DFT results

| compound | symmetry | case | functional | result |
|---|---|---|---|---|
| La$_{12}$GeSi$_5$ | Immm | - | r²SCAN | ΔE$_f$ -0.58 eV atom⁻¹ |
| FrSnSe$_3$ | P-1 | Sn-119 Mossbauer data | r2SCAN+rVV10 | Sn Mössbauer isomer shift with respect to CaSnO$_3$ or SnO$_2$ 1.47 mm/s; Sn Mössbauer ΔE$_Q$ 0.53 mm/s; principal component of the electric field gradient at the tin site -6.14 ×10²¹ V/m²; EFG asymmetry parameter η at the Sn site 0.48 |
| MgAl$_2$Ge$_2$ | P-3m1 | - | r²SCAN | density of states at the Fermi level 0.091 per eV per atom |
| RbNaHg2Br6 | R-3 | - | r2SCAN+rVV10 | distance to the convex hull 47 meV/atom; cohesion energy 2.29 eV atom⁻¹; ρ$_{calc}$ 4.60 g/cm³; spin-orbit-corrected formation energy per atom -1.047 eV atom⁻¹ |
| PaS$_3$ | P2$_1$/m | - | r2SCAN+rVV10 | effective mass of electrons 5.60 m_e |
| Cs2KNaS2 | Ibam | - | r2SCAN+rVV10 | electron effective mass along the a axis 0.38 m_e; electron effective mass along c 0.40 m_e; electron effective mass along the b axis 0.56 m_e |
| CuZnP$_2$O$_7$ | P-1 | - | r2SCAN+U | mean Cu Bader volume 10.2 Å3; mean Zn Bader volume 8.9 Å3; mean P Bader volume 2.7 Å3; mean O Bader volume 13.5 Å3 |
| CsNpI6 | R-3m | - | r2SCAN+rVV10 | computed band gap with SOC 0.00 eV |
| LiCuNiF$_6$ | P4$_2$nm | - | HSE06 | computed band gap 2.23 eV |
| AcTiTaO6 | C2 | - | r2SCAN shifted to the HSE06 gap | refractive index at 589 nm for light polarized almost perpendicular to the bc plane 2.04; index of refraction for b-polarized light (589 nm) 2.11; n (λ = 589 nm, E at 8° to c) 2.12 |
| Y$_3$Ge$_4$ | Cmcm | - | r²SCAN | mean Bader charge on yttrium atoms 1.61 e; mean Bader charge on germanium atoms -1.21 e |
| NaCeCu$_2$F$_8$ | I422 | - | r2SCAN+U | effective mass of electrons 7.50 m_e |
| PbYb$_2$AlF$_9$ | P-1 | - | r²SCAN | charge-current spin polarization P$_j$ 82 % |
| LiCrAs$_2$O$_7$ | C2 | - | r2SCAN+U | density-of-states mass of conduction electrons 3.5 m_e; effective density of states in the conduction band at 300 K 1.6e+20 cm⁻³; gap to the next-higher conduction band in the same spin channel 0.19 eV; hole effective mass 10 m_e; m$_{dh}$* 14 m_e; VB effective density of states at 300 K 1.3e+21 cm⁻³ |
| ordered BaHf$_{0.5}$Ti$_{0.5}$N$_2$ | P4mm | - | r²SCAN | principal component of the electric field gradient at the hafnium site 6.86 ×10²¹ V/m²; EFG asymmetry parameter η at the Hf site 0.00; size of the Hf NMR quadrupolar coupling C$_Q$ 559 MHz; frequency of the uppermost Hf NQR line 120 MHz; principal component of the electric field gradient at the titanium site 0.05 ×10²¹ V/m²; EFG asymmetry parameter η at the Ti site 0.00 |
| La$_2$RuIrGe$_4$ | Amm2 | - | r²SCAN | resistivity–mean free path product along the worst axis 34.9 ×10⁻¹⁶ Ω m² |